{"formula": "(110) Y₅PtAu₄ surface", "sg": "P4/mmm, No. 123", "case": "7.5 Å film", "xc": "DFT (r2SCAN)", "WF [eV]": 3.26}
{"formula": "VTaC2", "sg": "P3", "case": "Nb substituting for Ta (site 3 of 3), 1 in 9", "xc": "DFT (r2SCAN)", "lattice parameter along the a axis [Å]": 5.181, "c-axis lattice parameter [Å]": 5.808, "average distance from the dopant site to its 6 nearest neighbors [Å]": 2.252, "relative variation of the volume per atom [%]": 0.047}
{"formula": "(110) NaCuC₂ surface", "sg": "P4/mmm, No. 123", "case": "13.1 Å film", "xc": "HISS", "calculated E_g^dir [eV]": 2.759}
{"formula": "(001) SrPd₄Si₂ surface", "sg": "P4₂/mnm, No. 136", "case": "7.5 Å film", "xc": "r2SCAN+SOC", "WF [eV]": 3.53}
{"formula": "ScAuAg", "case": "(100) film, about 9 Å thick, with Zn for the outermost Ag", "xc": "HISS+SOC", "average DOS within approximately ±0.2 eV of the Fermi level [states/eV per atom]": 0.302}
{"formula": "WMoS₃Se", "sg": "P2/m, No. 10", "case": "nanosheet, 1 layer", "xc": "HSE06+D3", "remark": "doubtful", "ionisation energy [eV]": 5.84}
{"formula": "wurtzite ZnSe", "sg": "P63mc", "case": "Pd substituting for Zn, 1 in 18", "xc": "DFT (PBEsol)", "remark": "doubtful: the moment doesn't fit the electron count, so bands are partly filled on this k-mesh", "net μ_spin per cell [μ_B]": 1.852, "largest local magnetic moment (spin contribution) [μ_B]": 0.667}
{"formula": "Tl₆SBr₄", "sg": "P4/mnc, No. 128", "case": "point defect Cd_Tl (site 1 of 2), 1 in 24", "xc": "DFT (r2SCAN)", "net μ_spin per cell [μ_B]": 1, "largest local magnetic moment (spin contribution) [μ_B]": 0.234}
{"formula": "Y2ZrRh3", "sg": "P-3m1", "case": "Sr substituting for Y, 1 in 12", "xc": "DFT-LDA", "average DOS within approximately ±0.4 eV of the Fermi level [states/eV per atom]": 0.604}
{"formula": "YPd₅Si", "sg": "P4/mmm, No. 123", "case": "point defect Si_Pd⁰ (11-fold site), 28-atom cell", "xc": "optB88-vdW", "average DOS within approximately ±0.4 eV of the Fermi level [states/eV per atom]": 0.301}
{"formula": "CaSc₂Zn₉", "sg": "C2/m, No. 12", "case": "point defect Zn_Sc⁰, 36-atom cell, from the pure elements", "xc": "hybrid DFT (HSE06)", "remark": "doubtful: it includes the strain energy of another functional's geometry", "formation energy [eV]": 0.87}
{"formula": "Au₇Al₃", "sg": "P6₃mc, No. 186", "case": "point defect In_Al, 1 in 12", "xc": "hybrid DFT (HSE06)", "substitution energy [eV]": 0.44}